Calculated properties

r2SCAN predicts that monoclinic AsN2Sr2 (C2/m, No. 12) has a slope of E_g versus pressure of -62.1 meV/GPa, a calculated volumetric deformation potential of the energy gap of 1.90 eV, a calculated rate of change of the minimum vertical gap with the natural logarithm of volume of 1.21 eV, a relative change in magnetic moment per unit volumetric strain, (dM/M)/(dV/V) of 0.71 and a hydrostatic bulk modulus of 30.6 GPa.

r2SCAN gives La5Ga2 (Ibam) a La 5d PDOS per atom integrated over occupied states of 2.3, a barycentre of the filled part of the La 5d band referenced to the Fermi energy of -1.14 eV, a La 4f PDOS per atom integrated over occupied states of 0.1, a barycentre of the filled part of the La 4f band referenced to the Fermi energy of -0.80 eV, a Ga 4s PDOS per atom integrated over occupied states of 1.2 and a barycentre of the filled part of the Ga 4s band referenced to the Fermi energy of -5.82 eV.

r2SCAN gives monoclinic Au11BaSi (C2/m, No. 12) a volume-specific absorption cross-section σ_abs/V of a small sphere in H₂O (400–700 nm) of 24 μm²/μm³ and a volume-specific absorption cross-section σ_abs/V of a small sphere in H₂O (700–1350 nm) of 3.9 μm²/μm³.

r2SCAN gives Na2TlNpS4 (P2/m) a V/N of 24.4 Å3/atom.

r2SCAN gives La5Rh2Ga5 (C2/m) an ε_2^inter(3 eV) of 12 and an ε_2^inter(5 eV) of 7.1.

r2SCAN gives orthorhombic Ca2IrO5Sr (Immm, No. 71) an enthalpy of formation of -2.42 eV per atom.

r2SCAN predicts that tetragonal B2Co5Mg2Mo (P4/mbm, No. 127) has an absolute value of eQV_zz/h at the molybdenum nucleus of 3.20 MHz, a highest nuclear quadrupole resonance frequency of molybdenum of 0.961 MHz, an electric field gradient (EFG) V_zz at boron nuclei of -0.29 ×10²¹ V/m², an EFG asymmetry parameter η at the B site of 0.23, an absolute value of eQV_zz/h at the boron nucleus of 0.289 MHz and a highest nuclear quadrupole resonance frequency of boron of 0.146 MHz.

r²SCAN shifted to the HSE06 gap gives K2EuNb5O15 (Pbam) an index of refraction along a at a wavelength of 589 nm of 2.19, an index of refraction for b-polarized light (589 nm) of 2.17 and a refractive index along the c axis at 589 nm of 2.22.

r²SCAN+rVV10 predicts that triclinic C10H8N2O4Zn (P-1, No. 2) has an energy offset between the first and second valence bands of 0.03 eV.

r²SCAN with spin–orbit coupling predicts that Fr2Ga2As2Se (C2/m) has a spin-orbit-induced spin splitting in the valence band of 0.00 meV, a valence-band spin-splitting coefficient α of 0.00 eV Å, a conduction-band spin splitting of 0.00 meV and a linear spin-splitting coefficient of the conduction band of 0.00 eV Å.

r²SCAN+rVV10 gives C10H11BrO (P21) a C 2p PDOS per atom integrated over occupied states of 2.9, a VBM-referenced center of mass of the occupied C 2p partial DOS of -4.34 eV, a H 1s PDOS per atom integrated over occupied states of 0.7, a VBM-referenced center of mass of the occupied H 1s partial DOS of -5.11 eV, an O 2p PDOS per atom integrated over occupied states of 4.8 and a VBM-referenced center of mass of the occupied O 2p partial DOS of -3.61 eV.

r2SCAN predicts that rhombohedral Cu4P10Si (R3m, No. 160) has a C11 of 181 GPa, a C12 of 45.4 GPa, a C13 of 29.7 GPa, a C33 of 203 GPa, a C44 of 55.8 GPa and a C14 of 16.4 GPa.

r2SCAN gives Na2Rh2TiO6 (C2/m) an energy offset between the first and second valence bands of 0.10 eV.

r2SCAN gives orthorhombic AsIrS (Pca21, No. 29) a S 3p PDOS per atom integrated over occupied states of 4.4 and a VBM-referenced center of mass of the occupied S 3p partial DOS of -4.18 eV.

r2SCAN gives tetragonal DyNi4P2 (P42/mnm, No. 136) an ε_2^inter(0.5 eV) of 108, an ε_2^inter(0.75 eV) of 51, an ε_2^inter(1 eV) of 29, an ε_2^inter(1.25 eV) of 24, an ε_2^inter(1.5 eV) of 20 and an ε_2^inter(2 eV) of 13.

r2SCAN predicts that orthorhombic C2Hf4Ni (Cmcm, No. 63) has a bare Drude plasma energy of 3.28 eV, a minimum Drude plasma frequency over polarization directions of 1.74 eV, a lowest bulk plasmon energy of 19.33 eV, a fraction of incident sunlight absorbed by an opaque specimen of 48 %, a VLT (10 nm film) of 32 % and a bandwidth of hyperbolic dispersion of 0.00 eV.

r²SCAN+rVV10 gives tetragonal Ba5I4Sn (I4/m, No. 87) an electric field gradient (EFG) V_zz at tin nuclei of 5.08 ×10²¹ V/m², an EFG asymmetry parameter η at the Sn site of 0.00, an electric field gradient (EFG) V_zz at iodine nuclei of 1.98 ×10²¹ V/m², an EFG asymmetry parameter η at the I site of 0.96, an absolute value of eQV_zz/h at the iodine nucleus of 33.0 MHz and a highest nuclear quadrupole resonance frequency of iodine of 8.77 MHz.

HSE06 predicts that Rb4FeSbCl12 (P4/mmm) has a calculated energy band gap of 1.79 eV.

r2SCAN predicts that orthorhombic As2Ge2Ti5 (Cmce, No. 64) has a V/N of 16.2 Å3/atom.

HSE06 predicts that tetragonal BaMn2O5Sr (P4/mmm, No. 123) has a largest unsigned sphere-projected magnetic moment among manganese sites of 3.20 μ_B.

r2SCAN gives BaAuGa11 (C2/m) a CIELAB lightness of 92, a color coordinate a* of 0.00, a CIELAB yellow-blue coordinate b* of 0.00 and a C* value in CIELAB color space of 0.00.

r2SCAN predicts that monoclinic Ag2AlSr2 (C2/m, No. 12) has a reflectance dip wavelength of 550 nm and a reflectance at the dip of 59 %.

r2SCAN gives MoFe2GaN (P4/mmm) an average QTAIM atomic volume of Mo of 14.3 Å3, an average QTAIM atomic volume of Fe of 11.0 Å3, an average QTAIM atomic volume of Ga of 14.8 Å3 and an average QTAIM atomic volume of N of 8.2 Å3.

r2SCAN gives monoclinic C3Cr4Sc2Zn3 (C2/c, No. 15) a density of states at the Fermi level of 0.36 per eV per atom.